Calculated properties

compound; system; method; remark; base-10 logarithm of the per-site rate (s⁻¹, per free site) of barrier crossing from the gas at 1 Torr and 100 °C; base-10 logarithm of the per-site rate (s⁻¹, per free site) of barrier crossing from the gas at 1 Torr and 200 °C; base-10 logarithm of the per-site rate (s⁻¹, per free site) of barrier crossing from the gas at 1 Torr and 300 °C; base-10 logarithm of the per-site rate (s⁻¹, per free site) of barrier crossing from the gas at 1 Torr and 400 °C; log10 of the rate constant in s⁻¹ from the adsorbed state at 100 °C; log10 of the rate constant in s⁻¹ from the adsorbed state at 200 °C
alpha-cristobalite SiO₂ (101) surface, single silanol coverage 4.9 /nm²; "reaction O-Ni(EtCp)* + H2O → O-Ni(OH)* + EtCpH (co-reactant's ligand exchange; following O-H* + Ni(EtCp)2 → O-Ni(EtCp)* + EtCpH; the grafted Ni is bonded to one O and one OH of the surface), 1.63 nm² supercell"; transition-state theory on ωB97M-V//r2SCAN+rVV10; "r2SCAN+rVV10 missed its lab check on barriers; a lower path may exist; the products lie above the transition state"; -5.4; -3.9; -2.9; -2.1; -3.7; -0.2